First-principles data

LiMnH3 [Pmmn] / r²SCAN / average H2 desorption energy for complete release 0.75 eV per molecule / relative mass loss Δm/m_0 on full H2 removal 4.66 %